First-principles data

ωB97M-V//ωB97X-D3(BJ) predicts that the gas-phase EI fragmentation RuOCl2 + e⁻ → [RuCl2]⁺ + O + 2e⁻ (remark: not checked against measurements; a ground state's spin is unsure) has a reaction threshold energy from thermochemistry at 0 K of 13.82 eV.